Calculated properties

CdAg2GeS4 [Pmn2_1], Pb replacing Ge (Pb(Ge)), 1 in every 4 substituted by MACE-MPA-0+D3(BJ) (machine-learned potential) -> substitution energy E_sub 1.3 eV
ordered GaP0.25As0.75 [P-4m2], Ge replacing P (Ge(P)), 1 in every 4 substituted by GGA-PBEsol -> substitution energy E_sub 1.3 eV
AgP2BiS6 [P-1], Cl substituting for S (site 2 of 6), 1 in 24 by r²SCAN+D3(BJ)-ATM (remark: doubtful: it includes the strain energy of another functional's geometry) -> substitution energy E_sub 0.8 eV
AlIn7P2Sb6 [Pm], Ti replacing In (Ti(In)) (site 3 of 7), 1 in every 14 substituted by AM05 (remark: doubtful: it includes the strain energy of another functional's geometry) -> substitution energy E_sub 0.8 eV
D022 NbPd3 [I4/mmm], Hf substituting for Nb, 1 in 9 by r²SCAN+SOC -> substitution energy E_sub -1.6 eV
Na6CdGe2 [C2/m], In substituting for Cd, 1 in 4 by r²SCAN+SOC (remark: doubtful: it includes the strain energy of another functional's geometry) -> substitution energy E_sub 0.2 eV
Sc2S3 [Fddd], Br substituting for S (site 2 of 2), 1 in 24 by TM (remark: doubtful: it includes the strain energy of another functional's geometry) -> substitution energy E_sub 0.3 eV
HfZr3Ta2N6 [Cm], Cl substituting for N (next to 2 Hf, 2 Ta and 2 Zr), 1 in 18 by optPBE-vdW (remark: doubtful: it includes the strain energy of another functional's geometry) -> substitution energy E_sub 4.8 eV
ordered PtS0.5Se0.5 [P-4m2], O replacing S (O(S)), 1 in every 8 substituted by GGA-PBEsol -> substitution energy E_sub 0.9 eV
chalcopyrite AlAgS2, vanadium replacing Al, 1 in every 8 substituted by r²SCAN -> substitution energy E_sub 0.9 eV
Pd4Pt6Si5 [C2], Ni replacing Pt (Ni(Pt)) (site 5 of 6), 1 in every 12 substituted by r²SCAN+rVV10 (remark: doubtful: it includes the strain energy of another functional's geometry) -> substitution energy E_sub 0.7 eV
Al3GaSc2N6 [P4mm], In replacing Al (In(Al)) (site 3 of 3), 1 in every 12 substituted by GGA-PBEsol -> substitution energy E_sub 3.3 eV
CaLaBi6 [P4/mmm], Si substituting for Bi (next to 8 Bi and 4 Ca), 1 in 24 by HSE (remark: doubtful: it includes the strain energy of another functional's geometry) -> substitution energy E_sub 1.3 eV
Cd2Sr3P4 [C2/m], Ge replacing P (Ge(P)) (8-fold site), 1 in every 16 substituted by r²SCAN+D3(BJ)-ATM (remark: doubtful: it includes the strain energy of another functional's geometry) -> substitution energy E_sub 1.2 eV
SeS [P2_12_12_1], N replacing S (N(S)) (site 2 of 2), 1 in every 16 substituted by vdW-DF-C09 (remark: doubtful: it includes the strain energy of another functional's geometry) -> substitution energy E_sub 2.4 eV
AlPdZrLi [F-43m], Mg replacing Li (Mg(Li)), 1 in every 8 substituted by HSE (remark: doubtful: it includes the strain energy of another functional's geometry) -> substitution energy E_sub 1.1 eV
TaV2W3 [P4/mmm], Mo substituting for W (next to 8 V and 6 W), 1 in 12 by r²SCAN+D3(BJ)-ATM -> substitution energy E_sub 0.0 eV
Sn4MgTe5 [C2/m], Pb replacing Sn (Pb(Sn)) (site 2 of 2), 1 in every 12 substituted by r²SCAN (remark: doubtful: it includes the strain energy of another functional's geometry) -> substitution energy E_sub -0.5 eV
Sn5Ge7 [P2], In replacing Ge (In(Ge)) (site 4 of 4), 1 in every 14 substituted by optB88-vdW (remark: doubtful: it includes the strain energy of another functional's geometry) -> substitution energy E_sub 0.3 eV
Y2CSe [P6_3/mmc], Si replacing C (Si(C)), 1 in every 8 substituted by GGA-PBEsol -> substitution energy E_sub 0.5 eV
Al2CO [R-3m], Sn replacing Al (Sn(Al)) (next to 6 C), 1 in every 16 substituted by PET-OMAD-S (machine-learned potential) -> substitution energy E_sub 3.2 eV
HfNb2Mo [P4/mmm], V substituting for Nb, 1 in 16 by MACE-MPA-0 (machine-learned potential) -> substitution energy E_sub 0.2 eV
TaZrHf2S8 [Cm], N replacing S (N(S)) (site 6 of 8), 1 in every 16 substituted by PET-OMat-S (machine-learned potential) (remark: doubtful: it includes the strain energy of another functional's geometry) -> substitution energy E_sub 0.3 eV
MgCdZn2O4 [Pmm2], Al substituting for Zn, 1 in 8 by WC (remark: doubtful: it includes the strain energy of another functional's geometry) -> substitution energy E_sub -3.4 eV
chalcopyrite CdSnAs2 [I-42d], Te substituting for Cd, 1 in 8 by GGA-PBEsol -> substitution energy E_sub 1.8 eV
ordered Sr2Sb0.5As0.5 [P4/mmm], Ba replacing Sr (Ba(Sr)), 1 in every 16 substituted by HSE -> substitution energy E_sub 0.0 eV
A15 AuTa3, Ge replacing Au (Ge(Au)), 1 in every 8 substituted by r²SCAN -> substitution energy E_sub -0.9 eV
Co8Ge5Si3 [R3], Pd substituting for Co (site 4 of 4), 1 in 16 by SevenNet-0 (machine-learned potential) -> substitution energy E_sub 0.2 eV
Y3ScO6 [R-3], Ag substituting for Y, 1 in 12 by PET-OMat-S (machine-learned potential) -> substitution energy E_sub 9.8 eV
RuB [P-6m2], W replacing Ru (W(Ru)), 1 in every 18 substituted by r²SCAN+SOC (remark: doubtful: it includes the strain energy of another functional's geometry) -> substitution energy E_sub 1.1 eV
chalcopyrite CuBS2, Hg replacing Cu (Hg(Cu)), 1 in every 8 substituted by HSE (remark: doubtful: it includes the strain energy of another functional's geometry) -> substitution energy E_sub 3.5 eV
Ni6PdW [P4/mmm], Co replacing Pd (Co(Pd)), 1 in every 4 substituted by GGA-PBEsol -> substitution energy E_sub 0.4 eV